Calculations on the (001) surface plane of Al1 O6 Ta2 [P42/mnm, no. 136] (t_film = 17.9 Å) with PBEsol yield an ionization potential (IP) of 5.0 eV.
Calculations on the (11-20) surface plane of Cd2 In2 O5 [R3m, no. 160] (t_film = 7.1 Å) with PBEsol yield an ionization potential (IP) of 5.8 eV.
With HSE06, we obtain for the (010) surface of Pb3CdSeTe3 [Cm] (8.8 Å film) an ionization potential (IP) of 5.3 eV.
Calculations on the (100) surface plane of Al2 Ga1 P2 Sb1 [I-4m2, no. 119] (t_film = 4.0 Å) with r²SCAN+SOC yield an ionization potential (IP) of 5.0 eV.
Calculations on the (100) surface plane of Br2 Li4 O1 [I4/mmm, no. 139] (t_film = 9.7 Å) with rMS-RPBEl yield an ionization potential (IP) of 5.5 eV.
With r²SCAN+SOC, we obtain for the (100) surface plane of K2 La1 N4 Re1 [I-4, no. 82] (t_film = 6.1 Å) an ionization potential (IP) of 2.8 eV.
Calculations on the (010) surface plane of Al2 In3 N2 P3 [Imm2, no. 44] (t_film = 7.7 Å) with PBEsol yield an ionization potential (IP) of 4.8 eV.
With PBEsol, we obtain for a slab cut parallel to the (10-10) plane of As2 La1 Li3 (≈11 Å thick, Li → Cu substitution at the outermost Li sites) an ionization potential (IP) of 4.8 eV.
Calculations on the (100) surface plane of C1 Ge3 Si4 [I-42m, no. 121] (t_film = 13.1 Å) with r²SCAN+SOC yield an ionization potential (IP) of 5.0 eV.
Calculations on a slab cut parallel to the (010) plane of Br3 Ca1 In1 (≈14 Å thick, In → Ag substitution at the outermost In sites) with HISS+SOC yield an ionization potential (IP) of 6.8 eV.
Calculations on the (001) surface plane of C1 Sc4 Sn2 [I4/mmm, no. 139] (t_film = 7.4 Å) with MS0 yield an ionization potential (IP) of 3.8 eV.
Calculations on the (010) surface plane of Ca1 Cu1 La1 Te3 [P21/m, no. 11] (t_film = 8.6 Å) with r²SCAN yield an ionization potential (IP) of 4.7 eV.
With optPBE-vdW, we obtain for the (010) surface plane of ordered Cd0.2Zn0.8S0.6Te0.4 [Imm2, no. 44] (t_film = 8.1 Å) an ionization potential (IP) of 5.1 eV.
Calculations on the (100) surface of PbSnSe2 [P4/nmm] (4.4 Å film) with MS0 yield an ionization potential (IP) of 4.8 eV.
Calculations on the (010) surface plane of Ga1 In1 Te3 [Cc, no. 9] (t_film = 6.4 Å) with PBEsol yield an ionization potential (IP) of 5.1 eV.
Calculations on S substituting for Br in a sheet of LaBrI2 (1 in 8) with HISS yield an ionization potential (IP) of 7.3 eV.